formula  symmetry  system  method  theoretical E_gap [eV]
Ti-Ag-Pd-Zn compound Ti₈AgPdZn₂  I4/mmm  -  HISS  0.00
strontium rhodium phosphide (SrRh₄P₃)  P4/mmm  +3.6% [110]/[001] shear strain  DFT (PBEsol)  0.00
tin hafnium oxide (Sn₃HfO₈)  C222  -  DD-RSH-CAM  5.86
sodium lithium zinc telluride (NaLiZnTe₂)  P3m1  -  HSE06 hybrid DFT  1.77
scandium gallium aluminum nitride (Sc₃Ga₂Al₂N₇)  R3m  -  r2SCAN meta-GGA  1.10
AlAsS₄  I4̄  -  HISS+SOC  3.48
Ba-Rh-Zn compound Ba₂Rh₂Zn  R3̄m  +1.6% isotropic strain within the (101̄0) plane  DFT (PBEsol)  0.00
Ta4Al  Fmmm  -  r2SCAN meta-GGA  0.00